Computed values

AgZrIO6 (P312, No. 149); HSE06+D3; ΔHf -1.06 eV per atom